Calculated properties

α-quartz silicon(IV) oxide, hydrogen interstitial defect neighboring a silicon vacancy defect, charge -3, C1 symmetry, local vibrational mode: the 2nd highest of 3, a bend or wag of H across its bond to O by DFT-r2SCAN (remark: may depend on the cell's size and k-points; may lie within the host's longitudinal optical band) → harmonic vibrational frequency 1259 cm^-1, harmonic wavenumber after ¹⁶O → ¹⁸O isotopic substitution of one oxygen atom 1.05 Å from the defect's hydrogen 1256 cm^-1
clean, 2×1-reconstructed (001) face of silicon, band of the antisymmetric Si-H stretch of SiH2 bonded to C and Si (one mode per cell) at the reacting site after the step Si2H6(g) → Si2H5* + H* (at the two atoms of one dimer (bare Si and bare C)), 2.4 nm² surface cell by rev-vdW-DF2 (remark: the product may have lower forms) → harmonic frequency 2114 cm^-1